Simulation summary

Formula, Space group, System, Functional, WF [eV]
ordered Al0.5In0.5N(11-20), "R-3m, #166", 9.2 Å film, GGA-PBE, 4.74
FeSi-type ruthenium monosilicide(001), "P2_13, #198", 9.4 Å film, SCAN, 4.65